| Compound | Symmetry | Case | Theory | Remark | Result |
|---|---|---|---|---|---|
| TiMo2S5Se | Cm | sheet, 1 layer | rVV10 | doubtful | conduction band minimum below the vacuum level 5.93 eV |
| FeO$_5$Ti$_2$(001) surface | No. 63 | 10.0 Å thick film | HLE16 | - | largest on-site spin moment 3.664 μ_B |
| Br$_5$ClIrLi$_2$ | No. 1 | - | r2SCAN+D3(BJ) | - | mean atomic volume 23.4 Å³ per atom |
| Cd$_4$HgSeTe$_4$ | No. 44 | - | HSE06 | - | mean atomic volume 34.1 Å³ per atom |